tetragonal-phase ZrO₂ with space group P42/nmc (epitaxially strained to the (101) plane of the polar phase at 0% biaxial strain, in its own lowest-energy orientation) was studied in r2SCAN+rVV10, where its average bond distance of Zr to its bonded neighbors equals 2.153 Å and its average bond distance of O to its bonded neighbors equals 2.153 Å.